Q: What does r²SCAN+SOC give for the (100) surface of YbAu2Si2 [I4/mmm] (10.6 Å film) (remark: doubtful: it includes the strain energy of another functional's geometry)?
A: The γ_surf is 1.14 J m-2.

Task: estimate the r²SCAN result for the (110) surface plane of Co4ZnGa3 [P4/mmm, No. 123] (4.0 Å thin film) (remark: doubtful).
Answer: γ_surf 1.40 J m-2

Task: estimate the mBEEF result for the (001) surface plane of Nb2VAu2 [I4/mmm, No. 139] (7.6 Å thin film).
Answer: γ_surf 1.50 J m-2

Q: What does SCAN+rVV10 give for the (100) surface plane of Ba2MgAs2 [Cmc2_1, No. 36] (4.5 Å thin film) (remark: doubtful: it includes the strain energy of another functional's geometry)?
A: The γ_surf is 0.68 J m-2.

Task: estimate the WC result for the (110) surface plane of PdAu8 [I4/mmm, No. 139] (18.2 Å thin film) (remark: doubtful: it includes the strain energy of another functional's geometry).
Answer: γ_surf 1.44 J m-2

Task: estimate the r²SCAN+SOC result for the (010) surface plane of Pb2HgS2I2 [C2/m, No. 12] (6.6 Å thin film) (remark: doubtful: it includes the strain energy of another functional's geometry).
Answer: γ_surf 0.26 J m-2

Task: estimate the r²SCAN result for the (11-20) surface plane of CsRbO [R3m, No. 160] (8.2 Å thin film).
Answer: γ_surf 0.26 J m-2

Task: estimate the MACE-MPA-0 (machine-learned potential) result for the (11-20) surface plane of YbAgBi [P6_3mc, No. 186] (9.6 Å thin film).
Answer: γ_surf 0.64 J m-2

Q: What does HSE give for the (010) surface plane of Tl2Cu2HfSe4 [C2/m, No. 12] (3.8 Å thin film)?
A: The γ_surf is 0.23 J m-2.

Task: estimate the PET-MAD-S 1.6 (machine-learned potential) result for the (110) surface of ScAlN2 [P4/nmm] (10.8 Å film).
Answer: γ_surf 1.15 J m-2

Q: What does optB88-vdW give for the (001) surface of RbCuTe3 [C2/c] (7.7 Å film) (remark: doubtful: it includes the strain energy of another functional's geometry)?
A: The γ_surf is 0.30 J m-2.

Task: estimate the PET-OMat-S (machine-learned potential) result for the (010) surface plane of KNaPdS2 [Cmc2_1, No. 36] (11.0 Å thin film).
Answer: γ_surf 0.47 J m-2

Q: What does HSE give for the (010) surface plane of Ba2SrWO6 [C2/m, No. 12] (12.0 Å thin film)?
A: The γ_surf is 0.83 J m-2.

Task: estimate the GGA-PBEsol result for the (110) surface plane of Cu2HfSe3 [C2/m, No. 12] (3.7 Å thin film).
Answer: γ_surf 0.46 J m-2

Task: estimate the MACE-MPA-0 (machine-learned potential) result for the (100) surface plane of CaRuCoAs2 [I-4m2, No. 119] (5.9 Å thin film) (remark: doubtful: the cell's symmetry or starting geometry may have kept it from a lower structure).
Answer: γ_surf 1.22 J m-2

Q: What does SevenNet-l3i5 (machine-learned potential) give for the (100) surface plane of lutetium scandate (LuScO3) [Pnma, No. 62] (8.4 Å thin film)?
A: The γ_surf is 1.24 J m-2.

Task: estimate the r²SCAN+D3(BJ) result for the (100) surface plane of WZnAl2 [I-4m2, No. 119] (5.5 Å thin film).
Answer: γ_surf 2.78 J m-2

Q: What does HSE give for the (0001) surface plane of Pt3Pd [P6_3/mmc, No. 194] (7.0 Å thin film) (remark: doubtful: it includes the strain energy of another functional's geometry)?
A: The γ_surf is 1.35 J m-2.

Q: What does HISS give for the (11-20) surface of SrZnOTe [P63mc] (6.2 Å film) (remark: doubtful: it includes the strain energy of another functional's geometry)?
A: The γ_surf is 0.50 J m-2.

Task: estimate the LDA result for the (010) surface plane of Y2SSe2 [Immm, No. 71] (8.4 Å thin film) (remark: doubtful: it includes the strain energy of another functional's geometry).
Answer: γ_surf 0.57 J m-2

Q: What does vdW-DF give for the (001) surface of SrPdSi [P213] (9.7 Å film) (remark: doubtful: it includes the strain energy of another functional's geometry)?
A: The γ_surf is 1.07 J m-2.

Q: What does GGA-PBEsol give for the (11-20) surface plane of SrMgZn2Ge2 [P-3m1, No. 164] (8.6 Å thin film)?
A: The γ_surf is 0.72 J m-2.

Q: What does HSEsol give for the (001) surface plane of TiGa2 [I4_1/amd, No. 141] (6.0 Å thin film) (remark: doubtful: it includes the strain energy of another functional's geometry)?
A: The γ_surf is 1.59 J m-2.

Q: What does r²SCAN give for the (11-20) surface plane of Cs5CuBi2 [R-3m, No. 166] (9.7 Å thin film)?
A: The γ_surf is 0.27 J m-2.

Q: What does PET-MAD-S 1.6 (machine-learned potential) give for the (10-10) surface plane of Ta2W9Mo [P-3m1, No. 164] (3.9 Å thin film)?
A: The γ_surf is 3.52 J m-2.

Task: estimate the r²SCAN result for the (11-20) surface plane of BeHgS2 [R3m, No. 160] (3.7 Å thin film).
Answer: γ_surf 0.14 J m-2

Task: estimate the PET-OMat-S (machine-learned potential) result for the (010) surface of PdNi3 [C2/m] (5.2 Å film).
Answer: γ_surf 2.05 J m-2

Q: What does r²SCAN+D3(BJ)-ATM give for the (100) surface plane of Zr2PdGe2 [P4/mbm, No. 127] (13.2 Å thin film)?
A: The γ_surf is 2.07 J m-2.

Task: estimate the N12 result for the (110) surface plane of Ta3Mo2 [I4/mmm, No. 139] (9.1 Å thin film) (remark: doubtful: it includes the strain energy of another functional's geometry).
Answer: γ_surf 2.89 J m-2

Q: What does HSE give for the (100) surface plane of Nb4Ru [C2/m, No. 12] (12.9 Å thin film) (remark: doubtful: it includes the strain energy of another functional's geometry)?
A: The γ_surf is 3.08 J m-2.

Task: estimate the r²SCAN result for the (001) surface of Te [Pm-3m] (9.5 Å film) (remark: doubtful: the cells may differ in a second way, such as a distortion that only some of them made, so their differences needn't come from the stated change).
Answer: γ_surf 0.17 J m-2

Task: estimate the MACE-MPA-0 (machine-learned potential) result for the (11-20) surface plane of SrMgZn [P-6m2, No. 187] (4.8 Å thin film).
Answer: γ_surf 0.54 J m-2